Simulation summary

Compound	Space group	System	Method	Remark	Result
triclinic SnSi6Ge5	P1, triclinic	-	r²SCAN	doubtful: it includes the strain energy of another functional's geometry	energy of mixing ΔE_mix (reference states: SiGe and SnSi, both in space group P21) 10.72 meV per atom
tetragonal Pt4AgTe8	I-4m2, tetragonal	selenium on the tellurium site (SeTe) (4-fold site), sublattice concentration 1/16	HSE06	-	N(E) within ~0.4 eV of E_F 0.314 states/eV per atom
La3Ti2N6	I4/mmm	(101) surface, 11.6 Å film	HISS	-	calculated energy gap 0.00 eV
monoclinic Co5Ni2Al5	C2, monoclinic	-	PBEsol	-	N(E) within ~0.4 eV of E_F 0.944 states/eV per atom; spin polarization near E_F -36.52 %; largest on-site spin moment 1.364 μB